DFT results

Q: What does r2SCAN give for PbS2Sn (space group P4/mmm) (remark: without LO-TO splitting)?
A: The top zone-centre optical mode is 121 cm⁻¹.

Q: What does HSE06 give for NiW2 (space group Cmmm) (on the lattice of W2Mo) (remark: without LO-TO splitting)?
A: The top zone-centre optical mode is 169 cm⁻¹.

Task: estimate the HSE06 result for chalcopyrite CuGaTe2 (space group I-42d) (+3% uniaxial strain along [100], other dimensions held) (remark: without LO-TO splitting).
Answer: top zone-centre optical mode 202 cm⁻¹

Q: What does PBEsol give for YPdLi4 (space group F-43m) (remark: without LO-TO splitting)?
A: The top zone-centre optical mode is 584 cm⁻¹.

Q: What does PET-OMat-S (machine-learned potential) give for Al2As4BGa (space group R3m) (remark: without LO-TO splitting)?
A: The top zone-centre optical mode is 624 cm⁻¹.

Task: estimate the r2SCAN result for BaCdGaPd (space group R3m) (remark: without LO-TO splitting).
Answer: top zone-centre optical mode 166 cm⁻¹

Task: estimate the N12 result for CdSnPAs (space group I212121) (-1% biaxial strain in the (100) plane) (remark: without LO-TO splitting).
Answer: top zone-centre optical mode 331 cm⁻¹

Q: What does r2SCAN give for Ga2Al2N3As (space group Cm) (remark: without LO-TO splitting)?
A: The top zone-centre optical mode is 664 cm⁻¹.

Task: estimate the r2SCAN result for AsBeCs (space group P4/nmm) (remark: without LO-TO splitting).
Answer: top zone-centre optical mode 498 cm⁻¹

Task: estimate the HSE06 result for Au2Ni3Y (space group P6/mmm) (remark: without LO-TO splitting).
Answer: top zone-centre optical mode 256 cm⁻¹

Task: estimate the HSE06 result for HfMoRhZr (space group P4mm) (at 3 GPa) (remark: without LO-TO splitting).
Answer: top zone-centre optical mode 224 cm⁻¹

Q: What does r2SCAN give for BCo2Ga2La (space group P4/mmm) (+3.38% shear strain between [100] and [001]) (remark: without LO-TO splitting)?
A: The top zone-centre optical mode is 526 cm⁻¹.